First-principles data

ZrTaMo₄ [#65] was studied in AM05 (remark: doubtful: it includes the strain energy of another functional's geometry), where its formation enthalpy equals -0.10 eV/atom.
Within r²SCAN, BaZnGa2Cd [I-4m2] is found to have a formation enthalpy of -0.39 eV/atom.
NiAl2S4 [C2/m] was studied in HSE06 (remark: not the ground state; doubtful: it includes the strain energy of another functional's geometry), where its formation enthalpy equals -0.85 eV/atom.
Within PET-MAD-S 1.6 (machine-learned potential), tetragonal yttrium disilicide is found to have a formation enthalpy of -0.57 eV/atom.
Within HSE06, Cd₃Zn₃S₄Se₂ [#12] is found to have a formation enthalpy of -0.59 eV/atom.
Within r²SCAN, CrW₂CN₂ [#139] is found to have a formation enthalpy of 0.00 eV/atom.
Within SevenNet-l3i5 (machine-learned potential), La2BiAsO4Te2 [Amm2] is found to have a formation enthalpy of -1.85 eV/atom.
Within PBEsol, Mg₆Pd₈BiAs [#10] is found to have a formation enthalpy of -0.60 eV/atom.